Simulation summary

When a W dopant on a Re site (11-fold site) in Re3P4 (No. 2) (site fraction 1/15) is calculated with r²SCAN, the lattice parameter a is 3.047 Å, the unit-cell parameter b is 6.040 Å, the length of lattice vector c is 6.281 Å, the ⟨d_NN⟩ (dopant site, 11-fold coordination) is 2.679 Å and the lattice volume change on a per-atom basis is 0.412 %.
When a Mg3Hf3Zr(0001) slab (No. 176) (t_film = 7.4 Å) is calculated with N12, the electron work function is 3.78 eV.
We ran r2SCAN+rVV10 on a NbNiSn(110) slab (No. 216) (t_film = 10.5 Å) and found that its electron work function is 4.69 eV.
We ran PET-MAD-S 1.6 (machine-learned potential) on CdBeHg2Te4 (No. 121) and found that its elastic Debye temperature θ_D is 171.2 K.
When MgYCo2Cu2 (No. 44) is calculated with WC (remark: doubtful: it includes the strain energy of another functional's geometry), the energy of mixing ΔE_mix (reference states: MgYCu4 and MgYCo4, both in space group F-43m) is 32.11 meV atom⁻¹.
We ran OFR2 on a N dopant on an O site (4-fold site) in Y6UO12 (No. 148) (site fraction 1/24) (remark: doubtful: it includes the strain energy of another functional's geometry) and found that its ΔE_sub is 5.35 eV.
When ZnIn2Se4 (No. 8) is calculated with r2SCAN+D3(BJ), the computed E_g is 0.21 eV. Experiment gives ZnIn2Se4 (defect chalcopyrite, I-4) a band gap of 1.82 eV (photoelectric).
We ran r²SCAN on a BaY2Ag3(110) slab (No. 123) (t_film = 7.9 Å) and found that its electron work function is 2.81 eV.